We ran PET-OMat-S (machine-learned potential) on trigonal Be<sub>2</sub>CdSe<sub>6</sub>Zn<sub>3</sub> (P3m1, trigonal) and found that its stiffness matrix element C44 is 25.20 GPa, its Hill-averaged Poisson ratio is 0.290, its longitudinal wave speed c<sub>L</sub> in a polycrystal is 4.400 km s⁻¹, its polycrystalline transverse sound velocity is 2.394 km s⁻¹ and its Debye temperature derived from elastic moduli is 281.8 K.
When trigonal C<sub>5</sub>Si<sub>4</sub>Ta (P3m1, trigonal) is calculated with GFN1-xTB (tight binding) (remark: doubtful: the cell is unstable against strain in DFT), the stiffness matrix element C44 is 71.10 GPa, the Hill-averaged Poisson ratio is 0.275, the longitudinal wave speed c<sub>L</sub> in a polycrystal is 7.946 km s⁻¹, the polycrystalline transverse sound velocity is 4.425 km s⁻¹ and the Debye temperature derived from elastic moduli is 644.4 K.
When tetragonal AuIn<sub>4</sub>Ni (P4/mmm, tetragonal) is calculated with PET-OMat-S (machine-learned potential), the stiffness matrix element C44 is 28.68 GPa, the Hill-averaged Poisson ratio is 0.305, the longitudinal wave speed c<sub>L</sub> in a polycrystal is 3.286 km s⁻¹, the polycrystalline transverse sound velocity is 1.740 km s⁻¹ and the Debye temperature derived from elastic moduli is 205.6 K.
When AuSiP2 (P-4m2) is calculated with PET-OMat-S (machine-learned potential), the stiffness matrix element C44 is 50.24 GPa, the Hill-averaged Poisson ratio is 0.333, the longitudinal wave speed c<sub>L</sub> in a polycrystal is 4.799 km s⁻¹, the polycrystalline transverse sound velocity is 2.403 km s⁻¹ and the Debye temperature derived from elastic moduli is 296.1 K.
We ran PBEsol on cubic In<sub>2</sub>Rh (Fm-3m, cubic) and found that its stiffness matrix element C44 is 31.74 GPa, its directionally averaged bare plasma frequency is 7.134 eV, its bulk resistivity × MFP, directional mean is 8.906 10⁻¹⁶ Ω m², its Hill-averaged Poisson ratio is 0.367, its longitudinal wave speed c<sub>L</sub> in a polycrystal is 4.114 km s⁻¹ and its polycrystalline transverse sound velocity is 1.884 km s⁻¹.
When hexagonal CuGeZr (P-62m, hexagonal) is calculated with MACE-MPA-0 (machine-learned potential), the stiffness matrix element C44 is 110.7 GPa, the Hill-averaged Poisson ratio is 0.289, the longitudinal wave speed c<sub>L</sub> in a polycrystal is 5.247 km s⁻¹, the polycrystalline transverse sound velocity is 2.859 km s⁻¹ and the Debye temperature derived from elastic moduli is 373.9 K.
When tetragonal Al<sub>4</sub>HfTi<sub>2</sub> (I4/mmm, tetragonal) is calculated with PET-MAD-S 1.6 (machine-learned potential), the stiffness matrix element C44 is 74.54 GPa, the Hill-averaged Poisson ratio is 0.226, the longitudinal wave speed c<sub>L</sub> in a polycrystal is 6.148 km s⁻¹, the polycrystalline transverse sound velocity is 3.656 km s⁻¹ and the Debye temperature derived from elastic moduli is 470.1 K.
When rhombohedral Cd<sub>3</sub>Hg<sub>4</sub>Se<sub>2</sub>Te<sub>5</sub> (R3m, rhombohedral) is calculated with Stillinger-Weber (force field), the stiffness matrix element C44 is 16.26 GPa, the Hill-averaged Poisson ratio is 0.322, the longitudinal wave speed c<sub>L</sub> in a polycrystal is 3.109 km s⁻¹, the polycrystalline transverse sound velocity is 1.592 km s⁻¹ and the Debye temperature derived from elastic moduli is 167.1 K.
When rhombohedral SeTe<sub>4</sub>Zn<sub>5</sub> (R3m, rhombohedral) is calculated with PET-OMat-S (machine-learned potential), the stiffness matrix element C44 is 18.23 GPa, the Hill-averaged Poisson ratio is 0.298, the longitudinal wave speed c<sub>L</sub> in a polycrystal is 3.679 km s⁻¹, the polycrystalline transverse sound velocity is 1.975 km s⁻¹ and the Debye temperature derived from elastic moduli is 215.2 K.
When rhombohedral B<sub>2</sub>BaO<sub>7</sub>Sb<sub>2</sub> (R32, rhombohedral) is calculated with SevenNet-l3i5+D3(BJ) (machine-learned potential), the stiffness matrix element C44 is 21.73 GPa, the Hill-averaged Poisson ratio is 0.337, the longitudinal wave speed c<sub>L</sub> in a polycrystal is 4.880 km s⁻¹, the polycrystalline transverse sound velocity is 2.420 km s⁻¹ and the Debye temperature derived from elastic moduli is 335.6 K.
We ran PET-OMat-S (machine-learned potential) on tetragonal SiTi<sub>3</sub>Zn<sub>2</sub> (P4/mmm, tetragonal) and found that its stiffness matrix element C44 is 83.95 GPa, its Hill-averaged Poisson ratio is 0.325, its longitudinal wave speed c<sub>L</sub> in a polycrystal is 5.608 km s⁻¹, its polycrystalline transverse sound velocity is 2.858 km s⁻¹ and its Debye temperature derived from elastic moduli is 385.5 K.
We ran PET-OMat-S (machine-learned potential) on trigonal Mg<sub>3</sub>Mn<sub>3</sub>Se<sub>4</sub>Te<sub>2</sub> (P3m1, trigonal) (remark: not the ground state) and found that its stiffness matrix element C44 is 10.41 GPa, its Hill-averaged Poisson ratio is 0.367, its longitudinal wave speed c<sub>L</sub> in a polycrystal is 3.826 km s⁻¹, its polycrystalline transverse sound velocity is 1.755 km s⁻¹ and its Debye temperature derived from elastic moduli is 192.6 K.